Calculated properties

amorphous In-Ga oxide (In:Ga = 1:2), O atom (bonded to 3 Ga; 3.46 Å from the defect) at an O vacancy (charge 0; the missing O was bonded to 3 Ga; nearest metals Ga at 1.6 Å, Ga at 1.7 Å, Ga at 2.3 Å, Ga at 2.9 Å and Ga at 3.1 Å) by HSE06 on r²SCAN geometries (remark: such values missed their lab check; a learned potential made the glass) → oxygen-17 quadrupolar coupling C_Q 4.89 MHz
amorphous In-Zn oxide (In:Zn = 1:5), O atom (of a hydroxyl; neighbours Zn at 2.04 Å (which has 4 O), Zn at 2.06 Å (4 O), In at 2.47 Å (6 O); H at 0.989 Å; 0.99 Å from the defect) at interstitial H (charge +1; as a hydroxyl; nearest metals Zn at 2.4 Å, Zn at 2.4 Å, Zn at 2.5 Å, In at 2.7 Å and Zn at 2.7 Å) by LAK on r²SCAN geometries (remark: such values missed their lab check; a learned potential made the glass) → oxygen-17 quadrupolar coupling C_Q -4.46 MHz, η<sub>Q</sub> 0.44
Ga-Zn-O in the amorphous phase (Ga:Zn at. ratio 1:2), O atom (bonded to 2 Ga and 1 Zn at 1.83 to 2.04 Å), defect-free, quenched sample 4 by HSE06 on r²SCAN geometries (remark: such values missed their lab check; a learned potential made the glass; the sign means little, as η is near 1) → oxygen-17 quadrupolar coupling C_Q -4.67 MHz
In-Ga-O in the amorphous phase (In:Ga at. ratio 1:5), O atom (bonded to 2 Ga; to 1 In and 2 Ga without the defect; 3.98 Å from the defect) at an O vacancy (charge +2; the missing O was bonded to 1 In and 2 Ga; nearest metals Ga at 1.9 Å, In at 2.2 Å, Ga at 2.3 Å, Ga at 3.2 Å and Ga at 3.3 Å) by r²SCAN (remark: such values missed their lab check; a learned potential made the glass) → oxygen-17 quadrupolar coupling C_Q -5.69 MHz, η<sub>Q</sub> 0.39
amorphous InGaZnO_x (In/Ga/Zn molar ratio 2/1/3), O atom (bonded to 1 In, 1 Ga and 1 Zn; 2.98 Å from the defect) (the lower in coupling of 2 such) at an O vacancy (charge 0; the missing O was bonded to 3 In and 1 Zn; nearest metals Zn at 1.9 Å, In at 1.9 Å, In at 2.1 Å, In at 2.3 Å and Ga at 3.3 Å) by LAK on r²SCAN geometries (remark: such values missed their lab check; a learned potential made the glass) → oxygen-17 quadrupolar coupling C_Q 4.57 MHz
In-Zn-O in the amorphous phase (In:Zn at. ratio 5:1), O atom (bonded to 4 In; 3.70 Å from the defect) at an O vacancy holding two H (charge 0; as two H on metals; the missing O was bonded to 3 In; nearest metals In at 2.0 Å, In at 2.1 Å, In at 2.2 Å, In at 3.3 Å and Zn at 3.3 Å) by r²SCAN (remark: such values missed their lab check; a learned potential made the glass) → oxygen-17 quadrupolar coupling C_Q 2.05 MHz, η<sub>Q</sub> 0.47
Ga-Zn-O in the amorphous phase (Ga:Zn at. ratio 1:5), O atom (bonded to 3 Zn; to 4 Zn without the defect; 3.50 Å from the defect) at an O vacancy (charge +2; the missing O was bonded to 1 Ga and 3 Zn; nearest metals Zn at 2.0 Å, Zn at 2.4 Å, Zn at 2.6 Å, Ga at 2.6 Å and Zn at 3.0 Å) by LAK on r²SCAN geometries (remark: such values missed their lab check; a learned potential made the glass) → oxygen-17 quadrupolar coupling C_Q 4.37 MHz
amorphous InGaZnO_x (In/Ga/Zn molar ratio 1/3/6), O atom (bonded to 4 Zn; 2.73 Å from the defect) at an O vacancy (charge +2; the missing O was bonded to 1 Ga and 3 Zn; nearest metals Zn at 1.7 Å, Ga at 2.3 Å, Ga at 2.6 Å, Zn at 2.8 Å and Zn at 2.8 Å) by r²SCAN (remark: such values missed their lab check; a learned potential made the glass; includes a lasting rearrangement of the glass) → oxygen-17 quadrupolar coupling C_Q -1.51 MHz, η<sub>Q</sub> 0.87